First-principles data

## tetragonal BaPdGe<sub>3</sub> (I4mm), r2SCAN structure
r2SCAN + Boltzmann transport with a constant mean free path results
remark: this method missed its lab check; the mean Hall coefficient's sign depends on the scattering that is assumed; the bands' parts of the mean Hall coefficient nearly cancel, so unequal scattering could change even its sign
ordinary R<sub>H</sub> (B ∥ a, B → 0, 295 K): -1.40 ×10⁻¹⁰ m³/C
initial slope dρ_H/dB of the ordinary Hall resistivity at 295 K for B ∥ c (negative if electron-like): 1.35 ×10⁻¹⁰ m³/C
direction-averaged ordinary low-field Hall coefficient R<sub>H</sub> at 295 K (negative for electrons): -0.481 ×10⁻¹⁰ m³/C

## clean (110) facet of W, bis(tert-butylimido)bis(dimethylamido)molybdenum adsorbed on a full inhibitor layer of butanethiol (bound by BuSH → C4H9* + S* + ½ H2; 2.7 per nm²), 1.48 nm² cell, gas at 10 Pa
transition-state theory on rev-vdW-DF2//r2SCAN+rVV10 results
remark: not checked against measurements; the inhibitors move aside, over an unknown barrier; with estimated vibrations
log10 of the fractional coverage of physisorbed or chemisorbed intact molecules in equilibrium with the gas at 250 °C, not counting reactions: -9.6

## gas-phase reaction Al(CH3CH(CH2)CH3)I2 → Al(CH3)I2 + CH3CHCH2
RPBE//PBE0-D3(BJ) results
remark: not checked against measurements
molar enthalpy of reaction at 298 K: 40.4 kJ/mol

## unsaturated As bond with As, Ga and In back-bonds, one each, near the interface of Al<sub>2</sub>O<sub>3</sub> on As-terminated In<sub>0.5</sub>Ga<sub>0.5</sub>As(001), 1.3 Å into the In0.5Ga0.5As from interface 1, the upper As-terminated (001) face of In0.5Ga0.5As against Al2O3, total charge 0, reaction: As-H + H2O → As-OH + H2
HSE results
remark: one path at one site in one model; an end point may not be fully relaxed; not checked against measurements
energy of the reaction's starting structure, taking the isolated uncharged passivated site plus H<sub>2</sub>O in vacuum as zero: -0.18 eV
energy of the final state with respect to the neutral passivated site alone and a free H<sub>2</sub>O molecule: 0.38 eV

## amorphous ternary oxide containing indium and gallium in a mole ratio of 1 to 2, In atom (bonded to 5 O; 2.15 Å from the defect) at an O vacancy (charge 0; the missing O was bonded to 4 In; nearest metals In at 1.9 Å, In at 2.1 Å, In at 2.2 Å, Ga at 3.3 Å and In at 3.6 Å)
LAK on r2SCAN geometries results
remark: such values missed their lab check, which had only other elements; a learned potential made the glass
¹¹⁵In quadrupolar coupling constant C_Q: -151 MHz

## AuAl (P21/m), Au vacancy, site of multiplicity 2 and symmetry m, lowest such form found, cell with β = 92°
RPBE + dilute-defect thermodynamics results
remark: the same calculation in r2SCAN missed its lab check on diffusion in compounds
effective formation energy at 300 °C in the stoichiometric crystal: 0.65 eV
E<sub>f</sub>^eff (300 °C, 0.2 at.% excess Al): 0.30 eV
E<sub>f</sub>^eff (300 °C, 0.2 at.% excess Au): 1.21 eV

## amorphous InGaZnO<sub>4</sub> generated with a cooling rate of 270 K/ps, In atom (bonded to 5 O; to 6 O without the defect; 3.68 Å from the defect) at interstitial H (charge +1; as a hydroxyl; nearest metals Ga at 2.5 Å, In at 2.7 Å, Zn at 3.0 Å, In at 3.2 Å and Ga at 3.6 Å)
r²SCAN results
remark: such values missed their lab check, which had only other elements; a learned potential made the glass; the sign means little, as η is near 1
¹¹⁵In quadrupolar coupling constant C_Q: 191 MHz
quadrupole asymmetry parameter η: 0.92

## aqueous cleavage of the Si-Si bond of SiH2(OH)-SiH2PH2 (a cluster model of phosphorus-doped silicon) by HF2⁻, 3 further explicit waters, etchant at 1 mol/L, associative path
PBE0-D3(BJ)/SMD//B3LYP-D4 results
remark: this method missed its lab check
Gibbs energy of activation at 25 °C taken as the largest increase from the reactants or any preceding minimum: 68.6 kJ/mol
lg(k/s⁻¹) per bond from Eyring theory at 25 °C and c(etchant) = 1 mol/L: 0.8

## clean Si(001)-(2×1), reaction SiH2Cl2(g) → SiH2Cl* + Cl* (dissociative adsorption; the two halves go to the two atoms of one dimer) at whichever two nearby dimer atoms give the lowest path (bare Si and bare Si), 2.36 nm² cell
RPBE//r2SCAN+rVV10 results
remark: not checked against measurements
adsorption energy before reaction (negative if bound): 0.08 eV
product energy referenced to the separated reactants: -1.54 eV
reaction energy relative to the separated reactants, product at the best site found: -1.54 eV

## the gas-phase dissociation HfMeF → HfF + CH3
CCSD(T)//ωB97X-D3(BJ) results
remark: not checked against measurements; the spin-orbit correction may lower a closed shell slightly too much
energy required to break the bond at T = 0 K: 2.93 eV

## CH<sub>3</sub>CN + O → CH<sub>2</sub>CN + OH reaction with all species adsorbed on Cu(111)
harmonic transition-state theory on optB88-vdW//rev-vdW-DF2 results
remark: the same calculation in rev-vdW-DF2 missed its lab check on barriers; a lower minimum lies just before the saddle
log10 of the forward rate constant in site⁻¹ s⁻¹ at 200 °C and unit coverages: 10.0
log10 of the forward rate constant in site⁻¹ s⁻¹ at 300 °C and unit coverages: 10.3
log10 of the forward rate constant in site⁻¹ s⁻¹ at 400 °C and unit coverages: 10.5

## amorphous multicomponent oxide with In, Ga and Zn cations in a mole ratio of 1:1:4, Ga atom (bonded to 4 O at 1.82 to 1.87 Å) (the 3rd highest in coupling of 3 such), defect-free, quenched sample 2
r2SCAN with semicore states results
remark: such values missed their lab check; a learned potential made the glass
gallium-71 quadrupolar coupling C_Q: 10.9 MHz